RaPdF6 (R-3m) by HSE06 -> calculated direct band gap 4.37 eV, calculated band gap in the presence of spin-orbit coupling 4.34 eV, calculated smallest direct gap including spin–orbit coupling (SOC) 4.37 eV